Simulation summary

[DFT (PBEsol)] trigonal InAuSb in No. 156: lowest optical phonon at the zone centre (negative if imaginary) = 97.00 cm⁻¹